Simulation summary

mercury telluride in P3221, #154 by r2SCAN+rVV10 => rate of change of the top mode's frequency with pressure -0.8 cm-1/GPa, Grüneisen parameter of the highest-frequency mode -0.13, minimum mode Grüneisen parameter for frequencies at or above 50 cm-1 -0.9, bulk modulus 26 GPa; vs experiment: HgTe (zincblende, F-43m): bulk modulus 42.3 GPa
Al2Ag2Te3Se in C2, #5 by r2SCAN+rVV10 => rate of change of the top mode's frequency with pressure 7.2 cm-1/GPa, Grüneisen parameter of the highest-frequency mode 1.09, minimum mode Grüneisen parameter for frequencies at or above 50 cm-1 -0.2, bulk modulus 52 GPa